Computed values

compound, symmetry, method, remark, result
CsRbLi2Cl4, Amm2, r²SCAN, doubtful, hole effective mass (harmonic mean over directions) 1.674 m₀
Ra2TlTaO6, "Fm-3m, no. 225", HSE, doubtful, hole effective mass (harmonic mean over directions) 0.691 m₀
PbZnSSe, "P63mc, no. 186", rVV10, -, hole effective mass (harmonic mean over directions) 0.483 m₀; G_VRH 14.28 GPa; aggregate Young's modulus Y (VRH) 38.28 GPa; elastic stiffness c11 71.28 GPa; elastic stiffness c12 33.38 GPa
CdZnAl4O8, R3m, r²SCAN, doubtful, hole effective mass (harmonic mean over directions) 2.081 m₀
InAl2SbAs2, P3m1, LDA, -, hole effective mass (harmonic mean over directions) 0.125 m₀; G_VRH 32.65 GPa; aggregate Young's modulus Y (VRH) 83.60 GPa; elastic stiffness c11 112.6 GPa; elastic stiffness c12 41.14 GPa
CsRb3Sr2Ca2As4, "Fmm2, no. 42", r²SCAN, -, hole effective mass (harmonic mean over directions) 0.981 m₀; highest Γ-point phonon frequency of the simulation cell 206.3 cm-1; mixing energy relative to Rb2SrCaAs2 and Cs2SrCaAs2 in the P-4m2 structure 1.784 meV atom⁻¹
HInS2, "R3m, no. 160", GGA-PBEsol, -, hole effective mass (harmonic mean over directions) 0.922 m₀; elastic stiffness c11 78.06 GPa; elastic stiffness c12 36.41 GPa; elastic stiffness c13 13.12 GPa; elastic stiffness c33 57.11 GPa
B6NP5, Pmm2, LDA, -, hole effective mass (harmonic mean over directions) 0.293 m₀
Ca2Si3O8, "C2/m, no. 12", GGA-PBEsol, doubtful, hole effective mass (harmonic mean over directions) 2.319 m₀
InAl2GaO6, "Cm, no. 8", GGA-PBEsol, -, hole effective mass (harmonic mean over directions) 2.636 m₀; G_VRH 67.51 GPa; aggregate Young's modulus Y (VRH) 177.6 GPa; highest Γ-point phonon frequency of the simulation cell 744.6 cm-1; mixing energy relative to InAl3O6 and InGa3O6 in the Cm structure 4.504 meV atom⁻¹; Poisson's ratio (Hill) 0.316
Cs2Li2SeTe, "P4mm, no. 99", MVS, -, hole effective mass (harmonic mean over directions) 0.916 m₀
LaBiO2Te, I4mm, LDA (VWN), -, hole effective mass (harmonic mean over directions) 0.547 m₀
CaCdVO4, "Cm, no. 8", r²SCAN+D3(BJ), doubtful, hole effective mass (harmonic mean over directions) 2.679 m₀
Ba2CuAuO4, "C2/m, no. 12", SCAN+rVV10, -, hole effective mass (harmonic mean over directions) 1.451 m₀
Ca4TeSeF4, Cmmm, mTASK, -, hole effective mass (harmonic mean over directions) 0.591 m₀
Hf2ZrS4Se2, "Cm, no. 8", rVV10, -, hole effective mass (harmonic mean over directions) 0.628 m₀; G_VRH 23.88 GPa; aggregate Young's modulus Y (VRH) 59.11 GPa; highest Γ-point phonon frequency of the simulation cell 300.0 cm-1; mixing energy relative to Hf3S4Se2 and Zr3S4Se2 in the P31m structure 0.305 meV atom⁻¹; Poisson's ratio (Hill) 0.237